Relaxed structures from a DFT study of the ligand transfer F* + AlH(CH3)2 → H* + AlF(CH3)2, which hands H to a top Hf atom (originally bonded to 6 F) on HfF4(100)

They can include metastable forms and reference structures, such as a clean host or a free molecule. Learned potentials proposed many of the starting structures, and made any amorphous part.

A slab (AlC2F128H7Hf32), relaxed in r2SCAN+rVV10 with the first 54 atoms held:
170
Lattice="12.5099 0 0 -3.1301 12.1119 0 0 0 30" pbc="T T F"
F 6.862 3.337 6
F -0.847 4.198 6.009
F -0.958 9.393 6
F 3.844 10.254 6.009
F 12.185 1.041 6.611
F 3.534 3.062 6.595
F 4.365 7.097 6.611
F 8.224 9.118 6.595
F 9.27 5.714 6.898
F 1.45 11.769 6.898
F 7.005 0.626 7.086
F -0.815 6.682 7.086
F 9.272 3.13 7.294
F 1.452 9.186 7.294
Hf 7.364 2.529 7.61
Hf 10.753 4.718 7.566
Hf -0.456 8.585 7.61
Hf 2.933 10.774 7.566
F 1.586 2.205 8.095
F 6.276 8.261 8.095
F 4.196 5.037 8.199
F 8.885 11.093 8.199
F 5.468 2.561 8.308
F 10.158 8.617 8.308
F 11.482 2.902 8.389
F 3.661 8.958 8.389
Hf -0.117 1.059 8.47
Hf 3.429 3.119 8.461
Hf 4.573 7.115 8.47
Hf 8.118 9.175 8.461
F 7.421 4.031 8.985
F -0.319 5.206 9.028
F -0.399 10.087 8.985
F 4.371 11.262 9.028
F 1.973 4.347 9.243
F 6.662 10.404 9.243
F 10.512 0.708 9.254
F 3.602 1.217 9.28
F 8.157 1.512 9.276
F 6.129 6.044 9.302
F 2.691 6.764 9.254
F 8.292 7.274 9.28
F 0.337 7.568 9.277
F -1.691 12.1 9.302
F 9.638 5.04 9.384
F 1.818 11.096 9.384
F 0.243 1.979 10.409
F 4.248 3.604 10.396
Hf 7.881 5.522 10.368
Hf 1.084 5.927 10.354
F 4.932 8.034 10.409
F 8.938 9.661 10.396
Hf 0.06 11.578 10.368
Hf 5.774 11.983 10.354
F 7.157 0.312 11.411
F 0.608 4.201 11.444
F 6.291 4.6 11.408
F 2.776 5.399 11.415
F -0.661 6.363 11.417
F -1.545 10.656 11.411
F 7.462 11.457 11.434
F 4.662 0.402 11.494
F 2.284 0.916 11.518
F 9.436 1.516 11.509
F 8.668 3.913 11.463
F 9.358 6.438 11.511
F 6.98 6.985 11.511
F 1.625 7.572 11.516
F 0.828 9.97 11.461
F 5.3 10.262 11.469
Hf 0.918 2.273 12.333
Hf 4.388 4.428 12.308
F 4.69 6.447 12.333
Hf 5.605 8.325 12.335
Hf 9.075 10.48 12.316
F -0.004 0.387 12.363
F 2.788 3.079 12.353
F 7.471 9.143 12.365
F 5.174 2.573 12.725
F 11.424 2.566 12.711
F 3.614 8.637 12.726
F 9.855 8.624 12.739
F 2.503 10.813 13.044
Hf 5.952 0.714 13.106
F 7.561 2.055 13.113
Hf 9.434 2.87 13.121
F 10.354 4.748 13.084
Hf 10.659 6.766 13.124
F -0.269 8.125 13.093
Hf 1.61 8.924 13.124
F 0.899 3.625 13.913
F 5.706 4.763 13.911
F -2.122 10.811 13.919
F 4.459 11.81 13.928
F 4.016 0.51 13.984
F 9.739 0.952 13.991
F 1.627 1.223 14.022
F 8.099 4.193 14.001
F 3.188 4.901 13.963
F -0.207 5.802 13.954
F 8.733 6.581 13.99
F 1.927 7.045 14.026
F 6.304 7.264 14.01
F 5.615 9.65 13.981
F 0.253 10.23 14.023
F 7.868 10.913 14.032
F 6.061 1.439 15.028
F 2.349 9.292 15.025
F 10.168 3.169 15.05
Hf 1.456 5.26 15.083
Hf 7.167 5.688 15.085
F -1.731 7.518 15.069
Hf 6.096 11.343 15.062
Hf -0.668 11.738 15.088
F 2.299 3.631 16.026
F 0.675 0 16.094
F 8.292 0.793 16.115
F -0.175 4.431 16.12
F 6.769 3.91 16.163
F 8.919 5.219 16.203
F 5.425 5.997 16.167
F 0.546 6.833 16.18
F -1.134 9.956 16.213
F 4.525 10.483 16.187
F 1.054 11.256 16.204
F 7.548 7.265 16.325
F 6.932 9.799 16.265
F 10.567 0.063 16.422
F 2.824 1.158 16.423
F 2.827 6.012 16.417
Hf 6.86 2.018 16.974
Hf 10.47 4.11 16.973
Hf -0.888 8.044 16.994
Hf 2.632 10.164 16.98
F 11.549 2.296 17.117
F 4.867 2.468 17.078
F 3.493 8.292 17.073
F 6.173 0.08 17.304
F 8.796 2.898 17.272
F 10.928 6.106 17.345
F 9.587 8.347 17.266
F 0.943 8.996 17.286
Hf 12.035 0.466 17.791
Hf 2.882 2.685 17.874
Hf 4.266 6.521 17.851
F 5.74 8.006 17.944
Hf 7.671 8.759 17.856
F 8.901 10.566 17.945
F 3.872 4.507 18.139
F 1.287 1.158 18.386
F 1.398 3.723 18.481
F 6.852 2.129 18.841
F 10.59 4.015 18.839
H 5.8 5.757 18.813
F 2.795 10.115 18.846
F -0.91 8.188 18.868
F 7.967 7.141 19.067
F 7.03 9.718 19.348
F 11.05 0.629 19.374
F 3.303 6.87 19.42
F 3.618 1.97 19.45
H 8.329 4.04 19.844
Al 6.835 6.136 20.148
C 7.792 4.536 20.652
H 5.398 8.192 20.81
H 7.109 3.795 21.075
C 5.913 7.374 21.317
H 8.53 4.773 21.425
H 5.166 6.845 21.916
H 6.619 7.83 22.018

A slab (AlC2F128H7Hf32), relaxed in r2SCAN+rVV10 with the first 54 atoms held:
170
Lattice="12.5099 0 0 -3.1301 12.1119 0 0 0 30" pbc="T T F"
F 6.862 3.337 6
F -0.847 4.198 6.009
F -0.958 9.393 6
F 3.844 10.254 6.009
F 12.185 1.041 6.611
F 3.534 3.062 6.595
F 4.365 7.097 6.611
F 8.224 9.118 6.595
F 9.27 5.714 6.898
F 1.45 11.769 6.898
F 7.005 0.626 7.086
F -0.815 6.682 7.086
F 9.272 3.13 7.294
F 1.452 9.186 7.294
Hf 7.364 2.529 7.61
Hf 10.753 4.718 7.566
Hf -0.456 8.585 7.61
Hf 2.933 10.774 7.566
F 1.586 2.205 8.095
F 6.276 8.261 8.095
F 4.196 5.037 8.199
F 8.885 11.093 8.199
F 5.468 2.561 8.308
F 10.158 8.617 8.308
F 11.482 2.902 8.389
F 3.661 8.958 8.389
Hf -0.117 1.059 8.47
Hf 3.429 3.119 8.461
Hf 4.573 7.115 8.47
Hf 8.118 9.175 8.461
F 7.421 4.031 8.985
F -0.319 5.206 9.028
F -0.399 10.087 8.985
F 4.371 11.262 9.028
F 1.973 4.347 9.243
F 6.662 10.404 9.243
F 10.512 0.708 9.254
F 3.602 1.217 9.28
F 8.157 1.512 9.276
F 6.129 6.044 9.302
F 2.691 6.764 9.254
F 8.292 7.274 9.28
F 0.337 7.568 9.277
F -1.691 12.1 9.302
F 9.638 5.04 9.384
F 1.818 11.096 9.384
F 0.243 1.979 10.409
F 4.248 3.604 10.396
Hf 7.881 5.522 10.368
Hf 1.084 5.927 10.354
F 4.932 8.034 10.409
F 8.938 9.661 10.396
Hf 0.06 11.578 10.368
Hf 5.774 11.983 10.354
F 7.155 0.314 11.422
F 0.607 4.204 11.45
F 6.29 4.596 11.407
F 2.78 5.401 11.414
F -0.673 6.364 11.4
F 5.296 10.265 11.449
F -1.541 10.66 11.408
F 7.47 11.462 11.414
F 4.665 0.41 11.496
F 2.289 0.923 11.516
F 9.428 1.514 11.516
F 8.678 3.911 11.458
F 9.35 6.426 11.522
F 6.979 6.982 11.516
F 1.616 7.56 11.531
F 0.828 9.976 11.473
Hf 0.916 2.272 12.338
Hf 4.386 4.433 12.312
F 4.692 6.453 12.342
Hf 5.603 8.33 12.329
Hf 9.074 10.482 12.312
F 0.004 0.389 12.357
F 2.786 3.085 12.359
F 7.466 9.148 12.364
F 11.418 2.566 12.726
F 3.604 8.63 12.697
F 9.854 8.622 12.726
F 5.163 2.576 12.752
F 2.506 10.81 13.033
Hf 5.948 0.711 13.104
F 7.546 2.064 13.125
Hf 9.422 2.87 13.125
F 10.356 4.75 13.121
Hf 10.669 6.768 13.112
F -0.267 8.138 13.076
Hf 1.62 8.924 13.14
F 0.903 3.612 13.928
F 5.702 4.788 13.904
F -0.166 5.804 13.905
F 5.557 9.686 13.927
F -2.107 10.797 13.917
F 4.038 0.502 14.007
F 9.716 0.948 13.991
F 1.636 1.205 14.02
F 8.085 4.228 13.963
F 3.175 4.91 13.973
F 8.739 6.61 14.015
F 6.314 7.3 14.024
F 7.866 10.964 13.974
F 4.414 11.83 13.977
F 1.931 7.069 14.065
F 0.281 10.218 14.065
F -1.697 7.496 15.04
F 2.407 9.3 15.043
F 6.065 1.485 15.064
F 10.096 3.145 15.072
Hf 1.445 5.268 15.094
Hf 7.171 5.716 15.08
Hf 6.098 11.323 15.066
Hf -0.672 11.723 15.099
F 7.011 9.707 15.993
F 8.28 0.842 16.105
F 2.263 3.639 16.054
F 6.746 3.892 16.099
F -0.225 4.424 16.09
F 5.395 6.004 16.128
F -2.478 12.083 16.102
F 8.892 5.169 16.205
F 0.499 6.795 16.202
F -1.084 9.986 16.23
F 4.529 10.52 16.23
F 1.133 11.297 16.227
F 2.793 1.141 16.413
F 2.81 6.046 16.443
F 7.531 7.204 16.436
F 7.403 12.096 16.461
Hf 6.821 2.039 16.928
F 11.53 2.237 17.028
F 4.821 2.432 17.043
Hf 10.46 4.075 16.98
Hf -0.945 8.044 16.993
Hf 2.644 10.146 17.023
F 9.557 8.442 17.072
F 3.577 8.31 17.2
F 0.954 8.962 17.245
F 8.739 2.876 17.361
F 10.864 6.092 17.359
F 6.245 0.165 17.479
Hf 11.996 0.43 17.818
Hf 7.613 8.828 17.848
Hf 2.808 2.631 17.875
Hf 4.297 6.437 17.873
F 3.76 4.45 18.131
F 8.95 10.565 18.108
F 5.835 7.776 18.165
F 1.27 1.101 18.39
F 1.32 3.639 18.514
F 6.49 10.251 18.484
H 5.827 5.443 18.628
F 6.613 2.854 18.783
F 10.733 3.9 18.82
F -0.969 8.213 18.856
F 2.658 10.164 18.892
H 8.723 5.483 19.325
F 11.038 0.765 19.39
F 3.636 1.886 19.397
F 3.482 6.773 19.527
F 8.238 8.09 19.461
Al 6.431 4.382 19.855
C 8.232 5.012 20.18
H 8.894 4.219 20.534
H 4.052 4.238 20.861
H 8.203 5.783 20.957
C 5.072 4.027 21.187
H 5.093 2.984 21.511
H 5.26 4.646 22.069

A slab (AlC2F128H7Hf32), relaxed in r2SCAN+rVV10 with the first 54 atoms held:
170
Lattice="12.5099 0 0 -3.1301 12.1119 0 0 0 30" pbc="T T F"
F 6.862 3.337 6
F -0.847 4.198 6.009
F -0.958 9.393 6
F 3.844 10.254 6.009
F 12.185 1.041 6.611
F 3.534 3.062 6.595
F 4.365 7.097 6.611
F 8.224 9.118 6.595
F 9.27 5.714 6.898
F 1.45 11.769 6.898
F 7.005 0.626 7.086
F -0.815 6.682 7.086
F 9.272 3.13 7.294
F 1.452 9.186 7.294
Hf 7.364 2.529 7.61
Hf 10.753 4.718 7.566
Hf -0.456 8.585 7.61
Hf 2.933 10.774 7.566
F 1.586 2.205 8.095
F 6.276 8.261 8.095
F 4.196 5.037 8.199
F 8.885 11.093 8.199
F 5.468 2.561 8.308
F 10.158 8.617 8.308
F 11.482 2.902 8.389
F 3.661 8.958 8.389
Hf -0.117 1.059 8.47
Hf 3.429 3.119 8.461
Hf 4.573 7.115 8.47
Hf 8.118 9.175 8.461
F 7.421 4.031 8.985
F -0.319 5.206 9.028
F -0.399 10.087 8.985
F 4.371 11.262 9.028
F 1.973 4.347 9.243
F 6.662 10.404 9.243
F 10.512 0.708 9.254
F 3.602 1.217 9.28
F 8.157 1.512 9.276
F 6.129 6.044 9.302
F 2.691 6.764 9.254
F 8.292 7.274 9.28
F 0.337 7.568 9.277
F -1.691 12.1 9.302
F 9.638 5.04 9.384
F 1.818 11.096 9.384
F 0.243 1.979 10.409
F 4.248 3.604 10.396
Hf 7.881 5.522 10.368
Hf 1.084 5.927 10.354
F 4.932 8.034 10.409
F 8.938 9.661 10.396
Hf 0.06 11.578 10.368
Hf 5.774 11.983 10.354
F 7.156 0.312 11.413
F 6.288 4.601 11.42
F 2.782 5.402 11.41
F -0.669 6.36 11.406
F -1.537 10.654 11.41
F 7.468 11.456 11.416
F 4.666 0.399 11.498
F 2.287 0.918 11.521
F 9.433 1.51 11.523
F 8.663 3.914 11.465
F 0.612 4.204 11.452
F 9.351 6.445 11.506
F 6.978 6.979 11.525
F 1.619 7.57 11.514
F 0.839 9.977 11.471
F 5.3 10.259 11.454
F 0.001 0.39 12.348
Hf 0.915 2.272 12.334
Hf 4.385 4.429 12.311
F 4.692 6.448 12.346
Hf 5.604 8.327 12.335
Hf 9.075 10.483 12.309
F 2.785 3.08 12.356
F 7.47 9.141 12.368
F 5.169 2.577 12.746
F 11.421 2.575 12.707
F 3.604 8.634 12.703
F 9.85 8.627 12.736
Hf 5.958 0.712 13.11
F 7.553 2.067 13.115
Hf 9.43 2.87 13.13
F 10.334 4.756 13.082
Hf 10.655 6.769 13.109
F -0.271 8.128 13.072
Hf 1.612 8.923 13.128
F 2.507 10.812 13.075
F 0.897 3.612 13.93
F 5.686 4.779 13.943
F -0.209 5.787 13.927
F 5.586 9.667 13.938
F -2.112 10.813 13.916
F 4.474 11.829 13.926
F 4.005 0.512 13.974
F 9.743 0.979 14.022
F 1.606 1.22 14.031
F 8.084 4.199 14.01
F 3.169 4.909 13.952
F 8.711 6.586 14
F 1.909 7.049 14.017
F 0.27 10.215 14.048
F 7.872 10.967 13.975
F 6.28 7.272 14.052
F 6.061 1.422 15.042
F 10.177 3.197 15.05
F -1.721 7.509 15.032
F 2.396 9.263 15.044
Hf 1.436 5.268 15.075
Hf 7.16 5.693 15.096
Hf 6.118 11.326 15.069
Hf -0.669 11.741 15.084
F 2.327 3.67 16.041
F 7.026 9.733 16.041
F 8.306 0.787 16.129
F -0.172 4.424 16.142
F -2.451 12.085 16.139
F 6.756 3.907 16.172
F 8.909 5.212 16.201
F 0.506 6.82 16.163
F -1.086 9.994 16.211
F 4.537 10.489 16.171
F 1.095 11.287 16.187
F 5.4 5.974 16.267
F 2.818 1.166 16.411
F 2.825 6.085 16.356
F 7.527 7.229 16.404
F 10.57 0.014 16.468
Hf 6.878 2.012 16.976
Hf 10.466 4.116 16.982
Hf -0.927 8.066 16.972
Hf 2.64 10.182 16.97
F 11.517 2.283 17.134
F 4.866 2.434 17.083
F 9.571 8.471 17.072
F 3.683 8.363 17.177
F 0.97 8.97 17.22
F 6.203 0.075 17.35
F 8.799 2.898 17.262
F 10.89 6.129 17.338
Hf 12.022 0.451 17.83
Hf 2.893 2.679 17.862
Hf 4.196 6.521 17.855
Hf 7.628 8.778 17.862
F 3.981 4.516 18.108
F 8.872 10.571 18.132
F 5.907 7.54 18.244
F 1.279 1.227 18.365
F 1.487 3.81 18.489
F 6.396 10.066 18.555
F 6.856 2.2 18.839
F -0.936 8.238 18.839
F 2.67 10.11 18.846
F 10.563 4.039 18.85
F 2.438 6.793 18.899
F 11.128 0.731 19.449
F 8.309 7.979 19.424
F 3.623 2.007 19.461
H 4.519 6.291 19.756
Al 3.019 6.577 20.645
H 3.802 9.015 20.903
H 1.341 4.708 21.021
H 2.966 4.048 21.098
C 2.356 4.912 21.372
C 3.19 8.316 21.474
H 2.209 8.784 21.6
H 2.325 4.953 22.463
H 3.633 8.225 22.47

A slab (F127HHf32), relaxed in r2SCAN+rVV10 with the first 54 atoms held:
160
Lattice="12.5099 0 0 -3.1301 12.1119 0 0 0 30" pbc="T T F"
F 6.862 3.337 6
F -0.847 4.198 6.009
F -0.958 9.393 6
F 3.844 10.254 6.009
F 12.185 1.041 6.611
F 3.534 3.062 6.595
F 4.365 7.097 6.611
F 8.224 9.118 6.595
F 9.27 5.714 6.898
F 1.45 11.769 6.898
F 7.005 0.626 7.086
F -0.815 6.682 7.086
F 9.272 3.13 7.294
F 1.452 9.186 7.294
Hf 7.364 2.529 7.61
Hf 10.753 4.718 7.566
Hf -0.456 8.585 7.61
Hf 2.933 10.774 7.566
F 1.586 2.205 8.095
F 6.276 8.261 8.095
F 4.196 5.037 8.199
F 8.885 11.093 8.199
F 5.468 2.561 8.308
F 10.158 8.617 8.308
F 11.482 2.902 8.389
F 3.661 8.958 8.389
Hf -0.117 1.059 8.47
Hf 3.429 3.119 8.461
Hf 4.573 7.115 8.47
Hf 8.118 9.175 8.461
F 7.421 4.031 8.985
F -0.319 5.206 9.028
F -0.399 10.087 8.985
F 4.371 11.262 9.028
F 1.973 4.347 9.243
F 6.662 10.404 9.243
F 10.512 0.708 9.254
F 3.602 1.217 9.28
F 8.157 1.512 9.276
F 6.129 6.044 9.302
F 2.691 6.764 9.254
F 8.292 7.274 9.28
F 0.337 7.568 9.277
F -1.691 12.1 9.302
F 9.638 5.04 9.384
F 1.818 11.096 9.384
F 0.243 1.979 10.409
F 4.248 3.604 10.396
Hf 7.881 5.522 10.368
Hf 1.084 5.927 10.354
F 4.932 8.034 10.409
F 8.938 9.661 10.396
Hf 0.06 11.578 10.368
Hf 5.774 11.983 10.354
F 7.159 0.324 11.417
F 8.67 3.9 11.442
F 6.288 4.598 11.414
F 2.778 5.396 11.413
F -0.67 6.362 11.398
F -1.534 10.657 11.409
F 7.466 11.455 11.415
F 4.67 0.394 11.497
F 2.291 0.926 11.519
F 9.433 1.506 11.527
F 0.61 4.203 11.454
F 9.347 6.444 11.507
F 6.976 6.977 11.525
F 1.621 7.565 11.525
F 0.843 9.98 11.479
F 5.296 10.261 11.456
F 0.004 0.388 12.337
Hf 0.916 2.273 12.333
Hf 4.385 4.428 12.312
F 4.686 6.449 12.339
Hf 5.602 8.327 12.334
Hf 9.074 10.484 12.309
F 2.787 3.083 12.373
F 7.469 9.139 12.368
F 5.172 2.572 12.745
F 11.427 2.567 12.719
F 3.603 8.635 12.712
F 9.858 8.631 12.72
Hf 5.958 0.709 13.114
Hf 9.433 2.872 13.121
F 10.356 4.755 13.058
Hf 10.658 6.773 13.101
F -0.267 8.13 13.062
Hf 1.612 8.926 13.14
F 2.504 10.813 13.091
F 7.554 2.07 13.154
F 0.899 3.619 13.935
F 8.099 4.254 13.923
F 5.687 4.774 13.921
F -0.205 5.791 13.924
F 5.585 9.654 13.946
F -2.114 10.817 13.915
F 4.49 11.819 13.908
F 3.983 0.51 13.957
F 9.747 0.983 14.032
F 1.587 1.226 14.034
F 3.169 4.925 13.968
F 8.738 6.615 14.009
F 1.909 7.055 14.041
F 6.281 7.262 14.044
F 7.867 10.966 13.973
F 0.269 10.21 14.068
F 10.144 3.215 15.046
F -1.702 7.528 15.02
F 6.042 1.35 15.054
Hf 1.424 5.27 15.075
Hf 7.176 5.682 15.072
F 2.392 9.264 15.066
Hf 6.113 11.322 15.071
Hf -0.675 11.752 15.087
F 6.818 3.813 16.042
F 7.016 9.738 16.046
F 8.3 0.771 16.136
F 2.327 3.707 16.065
F -0.184 4.423 16.14
F -2.457 12.085 16.143
F 8.884 5.204 16.21
F 0.495 6.812 16.177
F -1.088 10.01 16.218
F 4.513 10.474 16.181
F 1.087 11.309 16.199
F 5.483 5.85 16.262
F 2.808 1.191 16.402
F 2.797 6.121 16.418
F 7.51 7.243 16.387
F 10.569 0.018 16.464
Hf 6.877 2.006 16.978
F 4.87 2.466 17.045
Hf 10.457 4.114 16.989
Hf -0.944 8.076 16.965
F 9.557 8.494 17.033
Hf 2.616 10.205 16.996
F 11.512 2.284 17.121
F 0.953 8.97 17.223
F 8.809 2.883 17.286
F 10.864 6.137 17.32
F 3.612 8.356 17.281
F 6.2 0.088 17.383
Hf 12.015 0.457 17.831
Hf 4.208 6.525 17.815
Hf 2.917 2.689 17.876
Hf 7.627 8.756 17.857
F 4.023 4.531 18.136
F 8.82 10.572 18.138
F 5.93 7.413 18.295
F 1.267 1.25 18.359
F 1.538 3.83 18.537
F 6.329 9.978 18.542
F 6.823 2.275 18.829
F -0.987 8.254 18.828
F 10.583 4.046 18.853
F 2.603 10.158 18.866
F 11.091 0.741 19.432
F 3.663 1.936 19.424
F 8.338 7.97 19.407
H 3.556 6.626 19.509

A slab (AlC2F128H7Hf32), relaxed in r2SCAN+rVV10 with the first 54 atoms held:
170
Lattice="12.5099 0 0 -3.1301 12.1119 0 0 0 30" pbc="T T F"
F 6.862 3.337 6
F -0.847 4.198 6.009
F -0.958 9.393 6
F 3.844 10.254 6.009
F 12.185 1.041 6.611
F 3.534 3.062 6.595
F 4.365 7.097 6.611
F 8.224 9.118 6.595
F 9.27 5.714 6.898
F 1.45 11.769 6.898
F 7.005 0.626 7.086
F -0.815 6.682 7.086
F 9.272 3.13 7.294
F 1.452 9.186 7.294
Hf 7.364 2.529 7.61
Hf 10.753 4.718 7.566
Hf -0.456 8.585 7.61
Hf 2.933 10.774 7.566
F 1.586 2.205 8.095
F 6.276 8.261 8.095
F 4.196 5.037 8.199
F 8.885 11.093 8.199
F 5.468 2.561 8.308
F 10.158 8.617 8.308
F 11.482 2.902 8.389
F 3.661 8.958 8.389
Hf -0.117 1.059 8.47
Hf 3.429 3.119 8.461
Hf 4.573 7.115 8.47
Hf 8.118 9.175 8.461
F 7.421 4.031 8.985
F -0.319 5.206 9.028
F -0.399 10.087 8.985
F 4.371 11.262 9.028
F 1.973 4.347 9.243
F 6.662 10.404 9.243
F 10.512 0.708 9.254
F 3.602 1.217 9.28
F 8.157 1.512 9.276
F 6.129 6.044 9.302
F 2.691 6.764 9.254
F 8.292 7.274 9.28
F 0.337 7.568 9.277
F -1.691 12.1 9.302
F 9.638 5.04 9.384
F 1.818 11.096 9.384
F 0.243 1.979 10.409
F 4.248 3.604 10.396
Hf 7.881 5.522 10.368
Hf 1.084 5.927 10.354
F 4.932 8.034 10.409
F 8.938 9.661 10.396
Hf 0.06 11.578 10.368
Hf 5.774 11.983 10.354
F 7.156 0.301 11.413
F 6.283 4.603 11.42
F 2.774 5.401 11.426
F -0.668 6.371 11.404
F -1.535 10.653 11.411
F 7.47 11.455 11.408
F 4.667 0.396 11.502
F 2.286 0.916 11.521
F 9.438 1.507 11.524
F 8.661 3.913 11.459
F 0.601 4.207 11.454
F 9.351 6.451 11.498
F 6.975 6.976 11.526
F 1.615 7.572 11.511
F 0.848 9.975 11.464
F 5.304 10.257 11.451
F 0.001 0.394 12.344
Hf 0.912 2.277 12.333
F 2.779 3.081 12.341
Hf 4.383 4.427 12.318
Hf 5.603 8.325 12.334
Hf 9.072 10.486 12.307
F 4.682 6.448 12.356
F 7.472 9.137 12.374
F 5.164 2.578 12.748
F 11.421 2.572 12.716
F 3.602 8.636 12.701
F 9.859 8.631 12.733
Hf 5.963 0.714 13.108
F 7.551 2.071 13.084
Hf 9.428 2.873 13.128
F 10.336 4.756 13.064
Hf 10.653 6.769 13.104
F -0.264 8.126 13.098
Hf 1.614 8.922 13.13
F 2.514 10.812 13.087
F 0.899 3.61 13.941
F 5.689 4.784 13.943
F -0.213 5.787 13.927
F 5.568 9.67 13.928
F -2.132 10.827 13.917
F 4.469 11.834 13.945
F 4.028 0.538 13.986
F 9.72 0.992 14.043
F 1.619 1.226 14.022
F 8.084 4.196 14.007
F 3.175 4.844 13.997
F 8.708 6.584 13.983
F 1.93 7.024 13.993
F 0.262 10.253 13.991
F 7.852 10.985 13.957
F 6.279 7.278 14.054
F 6.105 1.445 15.033
F 10.174 3.219 15.043
F -1.736 7.487 15.031
Hf 1.431 5.282 15.08
Hf 7.166 5.701 15.099
F 2.339 9.239 15.063
Hf 6.106 11.31 15.073
Hf -0.659 11.746 15.062
F 7.029 9.714 15.99
F 0.72 0.001 16.143
F -1.089 9.989 16.148
F 8.338 0.745 16.177
F 2.15 3.643 16.174
F 6.765 3.892 16.166
F -0.2 4.469 16.159
F 8.908 5.213 16.197
F 0.504 6.853 16.158
F 4.518 10.428 16.188
F 1.086 11.28 16.174
F 5.428 5.964 16.274
F 2.857 1.172 16.397
F 2.814 6.028 16.352
F 7.548 7.219 16.405
F 7.479 12.096 16.445
Hf 6.915 2.003 16.968
F 4.879 2.379 17.045
Hf 10.456 4.13 16.976
Hf -0.954 8.086 16.96
F 9.546 8.507 16.994
Hf 2.607 10.181 17.01
F 11.479 2.285 17.08
F 6.211 0.081 17.318
F 8.807 2.892 17.269
F 3.472 8.338 17.349
F 0.909 9.001 17.27
F 10.874 6.151 17.366
Hf 12.034 0.474 17.805
Hf 2.999 2.661 17.837
Hf 7.654 8.851 17.833
Hf 4.28 6.526 17.874
F 4.026 4.447 17.989
F 5.821 7.867 18.024
F 9.016 10.608 18.122
F 1.235 1.443 18.274
F 6.573 10.284 18.52
F 6.827 2.213 18.826
F 1.698 3.916 18.844
F 10.607 4.009 18.84
F -1.064 8.344 18.814
F 2.569 10.237 18.885
F 2.546 6.426 18.996
F 3.635 1.814 19.384
F 8.244 7.943 19.369
F 11.214 0.776 19.459
H 5.018 6.121 19.476
H -0.578 6.126 19.795
Al 1.823 5.209 20.161
C 0.045 5.791 20.623
H 4.083 4.182 20.888
H -0.502 4.981 21.114
H 0.089 6.62 21.335
C 3.183 4.566 21.374
H 2.789 3.763 22.004
H 3.512 5.361 22.05
